First-principles data

At the PBEsol level, a monoclinic ordered PbSe<sub>0.4</sub>Te<sub>0.6</sub>(010) slab (C2/m, No. 12) (12.6 Å slab) shows a conduction band minimum below the vacuum level of 3.66 eV.
At the MACE-MPA-0 (machine-learned potential) level, CoPdSi2 (P21) shows an atomic volume of 12.4 Å3/atom.
At the LDA level, a two-dimensional structure of rhombohedral Hf<sub>3</sub>SSe<sub>5</sub> (R3, No. 146) (1L) shows a theoretical smallest direct gap of 1.423 eV.
According to r2SCAN, rhombohedral K<sub>2</sub>Pb<sub>3</sub>P (R-3m, No. 166) has a formation energy of -0.20 eV atom⁻¹.
According to PBEsol, a Ni substitutional on Pd in rhombohedral FePd (R-3m, No. 166) (x_Ni = 6.25%) has a density of states N(E) averaged over approximately E<sub>F</sub> ± 0.4 eV of 0.933 states/eV per atom, a DOS spin polarization near E<sub>F</sub> of -61.43 %, a total spin moment per cell of 51.31 μB and a max. atomic spin moment m<sub>s</sub> of 2.851 μB.
According to r2SCAN, a CrB-type CaSi(100) slab (4.5 Å slab) (remark: doubtful: it includes the strain energy of another functional's geometry) has a surface formation energy of 1.10 J/m^2.
At the PBE level, GaAl2B3As6 (Cm) shows a directional harmonic mean hole mass ⟨1/m<sub>h</sub>*⟩⁻¹ of 0.227 mₑ and an energy of mixing ΔE<sub>mix</sub> (reference states: GaAl<sub>5</sub>As<sub>6</sub> and GaB<sub>5</sub>As<sub>6</sub>, both in space group Cm) of 100.9 meV/atom.
At the LDA level, trigonal Zr<sub>3</sub>CN<sub>2</sub> (P-3m1, No. 164) (remark: doubtful: it includes the strain energy of another functional's geometry) shows a formation energy of -1.85 eV atom⁻¹.
According to RPBE, orthorhombic Cd<sub>6</sub>S<sub>4</sub>TeSe (C222, No. 21) (remark: doubtful: it includes the strain energy of another functional's geometry) has an energy of mixing ΔE<sub>mix</sub> (reference states: Cd<sub>3</sub>S<sub>2</sub>Se and Cd<sub>3</sub>S<sub>2</sub>Te, both in space group I-4m2) of 1.369 meV/atom.
At the PBEsol level, the (001) surface of TiRuGe (P4/nmm) (6.1 Å film) shows an avg. NN distance r<sub>NN</sub> of 2.582 angstrom, a distance between the top and bottom atomic planes of the slab of 3.371 angstrom and a minimum distance between any two atoms of 2.576 angstrom.
At the PBE level, tetragonal Ga<sub>2</sub>AlAs<sub>2</sub>Sb (I-4m2, No. 119) shows an elastic tensor component C<sub>33</sub> of 87.79 GPa, an elastic tensor component C<sub>44</sub> of 43.44 GPa, a Poisson's ratio (Voigt–Reuss–Hill average) of 0.240, a calculated Vickers hardness (empirical relation) of 5.333 GPa, a longitudinal acoustic velocity (polycrystalline average) of 4.678 km s⁻¹ and a polycrystalline transverse sound velocity of 2.738 km s⁻¹.
At the PBE level, a monoclinic CsCrCl<sub>3</sub>(010) slab (C2/m, No. 12) (14.2 Å slab) (remark: not the ground state; doubtful: it includes the strain energy of another functional's geometry) shows a surface formation energy of 0.21 J/m^2.